DFT results

hydroxylated (001) surface of anatase TiO$_2$ with 4.7 terminal OH groups per nm², surface Ti atom (bonded to 6 O; 1.6 Å below the adsorbate-free surface's top heavy atom) beside intact adsorbed HfCl4, 0.78 nm⁻² coverage by r2SCAN on r2SCAN+rVV10 geometries (remark: the real surface's full reconstruction is left out) -> Bader effective charge of titanium in the ground state 2.33 e